Calculated properties

Fe$_{2}$Sc$_{2}$B$_{2}$C in C2/m / DFT-r2SCAN / NN Fe–C separation 1.75 Å / NN Fe–B separation 1.96 Å / NN Sc–C separation 2.34 Å
Np$_{4}$CaO$_{12}$ in C2/m / DFT-r2SCAN / NN Np–O separation 1.93 Å / NN Ca–O separation 2.43 Å
Sn$_{2}$Al$_{3}$IrLa$_{3}$ in P$\bar{6}$2m / DFT-r2SCAN / shortest Al–Al distance 2.75 Å / NN Ir–Al separation 2.75 Å / NN La–Ir separation 2.98 Å / NN Al–Sn separation 3.10 Å
MnGdCsTe$_{3}$ in Cmcm / r²SCAN+rVV10 / NN Mn–Te separation 2.69 Å / NN Gd–Te separation 3.10 Å / NN Cs–Te separation 3.81 Å
Al$_{3}$Ga$_{4}$MgCa$_{2}$ in P$\bar{4}$m2 / DFT-r2SCAN / NN Ga–Al separation 2.48 Å / NN Mg–Ga separation 2.67 Å / NN Ca–Al separation 3.28 Å
SnFe$_{4}$Sb$_{12}$ in Im$\bar{3}$ / DFT-r2SCAN / NN Fe–Sb separation 2.59 Å / NN Sn–Sb separation 3.43 Å
C$_{9}$H$_{10}$AgNO$_{3}$ in P2$_{1}$ / r²SCAN+rVV10 / NN O–H separation 0.98 Å / NN N–H separation 1.02 Å / NN C–H separation 1.09 Å / NN C–O separation 1.25 Å / shortest C–C distance 1.39 Å / NN Ag–O separation 2.15 Å
Na2Al2Sb3 in P21/c / r²SCAN+rVV10 / NN Al–Sb separation 2.65 Å / NN Na–Sb separation 3.09 Å